Computed values

DFT-HSE06 run on interstitial H in the GeO2/Ge(111) interface region, z = 1.2 Å into a-GeO2 (z = 0 at interface 1), nearest bonded atoms 1 O at q = +1 and 1 O at q = -1 (remark: one site in one model; the H stays a proton, with its electrons on the stack's own atoms; this method missed its lab check) finished: isotropic Ge-73 hyperfine coupling of the atom with the most spin (charge state 0) = -248.6 MHz
DFT-HSE06 run on O_i near the HfO2/SiO2/Si0.5Ge0.5(001) interface (Si0.5Ge0.5 strained to Si), 0.8 Å deep in a-SiO2 from interface 1 (top (001) surface of Si0.5Ge0.5), bonded to 2 Si at q = 0, to 2 Si at q = -2 (remark: one site in one model; its rebonding leaves an atom further out short of a bond; this method missed its lab check) finished: isotropic Ge-73 hyperfine coupling of the atom with the most spin (charge state -1) = -91.5 MHz